According to optB88-vdW, neutral antisite Ti on the Hf sublattice (Ti$_\text{Hf}$) in Hf$_{2}$TiS$_{2}$Se$_{4}$ (P$\bar{3}$m1) (supercell size: 36 atoms, reference: pure elements) (remark: doubtful: it includes the strain energy of another functional's geometry) has a ΔE$_{f}$ of 0.57 eV.